PbCrF₆ (R-3m) was studied in hybrid DFT (HSE06), where its largest spin moment on one atom equals 2.023 μB.
Within hybrid DFT (HSE06), Ca₂YRuO₆ (C2/m) (remark: not the ground state) is found to have a largest spin moment on one atom of 2.218 μB.
CsKMoOF₅ (Imm2) ((010)-plane biaxial strain: +2%, cell clamped out of plane) was studied in hybrid DFT (HSE06), where its largest spin moment on one atom equals 0.910 μB, its energy relative to the unstrained cell equals 0.065 meV/atom and its mean in-plane stress, positive in tension equals 0.333 GPa.
C₁₀H₂₄Cu₂N₄O₈ (P-1) was studied in rVV10 (remark: not the ground state), where its largest spin moment on one atom equals 0.570 μB.
CsUCuSe₃ (Cmcm) (under biaxial strain of +1.5% in the (100) plane) was studied in hybrid DFT (HSE06), where its largest spin moment on one atom equals 1.952 μB.
melilite-type Ba₂CuGe₂O₇ was studied in WC (remark: doubtful: the run may have ended in a false, metastable or unconverged electronic or spin state), where its largest spin moment on one atom equals 0.001 μB.
Within DFT (LDA), Cr3GaHfSe8 (R3m) (spins 120° order) is found to have a largest spin moment on one atom of 2.531 μB and an energy relative to the parallel start of 22.45 meV per Cr atom.
UFeS₃ (Cmcm) (under uniaxial strain of +2.4% in the [001] direction) was studied in hybrid DFT (HSE06) (remark: doubtful: it relaxed to a cell whose proportions differ from the given one's by over 8%), where its largest spin moment on one atom equals 3.541 μB, its energy relative to the unstrained cell equals 4.346 meV/atom and its uniaxial stress, positive in tension equals 2.710 GPa.
Within PBEsol+SOC, CaCu₃SiGe₃O₁₂ (R-3) is found to have a largest spin moment on one atom of 0.594 μB and a largest orbital moment on one atom, in size of 0.056 μB.
Within hybrid DFT (HSE06), HfZr₂VS₈ (C222) is found to have a largest spin moment on one atom of 1.283 μB.
CmO2 (Fm-3m) (-1.5% biaxial strain in the (111) plane, other dimensions held) was studied in PBEsol+SOC, where its largest spin moment on one atom equals 5.603 μB and its largest orbital moment on one atom, in size equals 0.671 μB.
Within hybrid DFT (HSE06), CuSbF6 (R-3) is found to have a largest spin moment on one atom of 0.080 μB.
NiZrO3 (R-3) was studied in WC, where its largest spin moment on one atom equals 1.554 μB.
double perovskite La₂NiPtO₆ (alternating spin-up and spin-down (001) planes) was studied in BEEF-vdW, where its largest spin moment on one atom equals 1.459 μB.
Within hybrid DFT (HSE06), KSmO₂ (R-3m) (remark: doubtful: the run may have ended in a false, metastable or unconverged electronic or spin state) is found to have a largest spin moment on one atom of 5.004 μB.
Within optB88-vdW+U+SOC, YFe₂O₆ (P-31m) is found to have a largest spin moment on one atom of 3.263 μB and a largest orbital moment on one atom, in size of 0.012 μB.